| formula | symmetry | system | method | density of states within about 0.2 eV of the Fermi level [states/eV per atom] |
|---|---|---|---|---|
| PdBaF5 | No. 71 | +1% biaxial strain in the (001) plane | WC | 0.090 |